| Formula | Case | Method | Remark | Result |
|---|---|---|---|---|
| amorphous indium gallium zinc oxide (In:Ga:Zn = 5:1:3 in atomic ratio) with interstitial fluorine | at a site where it rests at charge -1 as a fluoride ion, with F bonded to In at 2.16 Å, In at 2.23 Å, Zn at 2.30 Å, Fermi level at the conduction band minimum, against ½F2 | DD-PBE0 | a learned potential made the glass; not checked against measurements; one site in one model | ΔEf (charge -1) -3.48 eV |
| gallium-doped wurtzite Al0.75Sc0.25N (8.33% of cation sites) | (0001) film at -3% biaxial strain, one quasi-random Al32Sc12Ga4N48 cell, uniform polarization reversal through the layered hexagonal structure | r²SCAN+rVV10 | this method missed its lab check; real films switch at far lower fields | intrinsic coercive field from the maximum slope of the switching path, forward 42.0 MV/cm; backward-switching intrinsic Ec, from the steepest gradient of the energy–polarization path 41.9 MV/cm |
| H-terminated Ge(100)-(2×1) (one H per dimer atom) | ordered monolayer of the alkene C10H20 (Ge-H* + R-CH=CH2 → Ge-CH2CH2R*, R = octyl), 3.13 molecules per nm², 1 per cell | rev-vdW-DF2 | this kind of calculation missed its lab check; such changes were mostly too negative | Φ_coated − Φ_uncoated (step in E_vac at zero band bending) -0.67 eV |
| monoclinic hafnia | Sn incorporated on the Hf sublattice, net spin 1 μB at charge -1 and 0 μB at charge -2 | r2SCAN meta-GGA | one charge is never the lowest (negative U); the host also self-traps holes; such energies were too low in their lab check | vertical emission energy for recombination of a valence band hole with the defect in charge state -2 2.53 eV |